Within GGA-PBEsol, the (001) scheelite-type ScVO4 surface in I4_1/a, No. 88 (13.2 Å thin film) is found to have a surface energy γ of 0.63 J m-2. the (0001) Ca3InN3 surface in P6_3/m, No. 176 (5.0 Å thin film) was studied in HSE06 hybrid DFT, where its surface energy γ equals 0.57 J m-2. the (10-11) HfV6Sn6 surface in P6/mmm, No. 191 (12.4 Å thin film) was studied in r2SCAN meta-GGA, where its surface energy γ equals 1.50 J m-2. Within r2SCAN meta-GGA, the (100) Pd2Cu2InSn surface in I4mm, No. 107 (3.8 Å thin film) is found to have a surface energy γ of 1.12 J m-2.